First-principles data

Calculations on a (10-11) film of Al (about 11 Å thick, with Co for the outermost Al) with WC yield a density of states within about 0.2 eV of the Fermi level of 0.485 states/eV per atom.
With r2SCAN meta-GGA, we obtain for a (010)-oriented film of Ag5Au6Sn (t_film ≈ 9 Å, surface ∥ parent {11-20}_hex, Pd replacing the outermost Ag) (remark: doubtful) a density of states within about 0.2 eV of the Fermi level of 0.333 states/eV per atom.
With r2SCAN meta-GGA, we obtain for the (001) face of Mo9W2 in #12 (10.9 Å slab) a density of states within about 0.2 eV of the Fermi level of 0.632 states/eV per atom.
Calculations on a (110)-oriented film of CoIr2 (~9 Å slab cut parallel to {100} of the cubic parent structure, with Rh occupying the outermost Co sites) with MGGAC yield a density of states within about 0.2 eV of the Fermi level of 0.990 states/eV per atom, a spin polarisation near the Fermi level of -5.50 % and a largest spin moment on one atom of 2.078 μB.
With HSE06 hybrid DFT, we obtain for the (010) face of HfNb11 in #65 (7.0 Å slab) a density of states within about 0.2 eV of the Fermi level of 0.942 states/eV per atom.
With HSE06 hybrid DFT, we obtain for a (100)-oriented film of BaGe3Pd (approx. thickness 9 Å, Pt instead of the outermost Pd) (remark: doubtful) a density of states within about 0.2 eV of the Fermi level of 0.324 states/eV per atom.
With EV93, we obtain for the (001) face of In4Pd in #125 (17.4 Å slab) a density of states within about 0.2 eV of the Fermi level of 0.455 states/eV per atom.
Calculations on the (0001) surface of Ni2ZnAl2 in P-3m1 (14.6 Å film) with MS-PBEl yield a density of states within about 0.2 eV of the Fermi level of 0.473 states/eV per atom.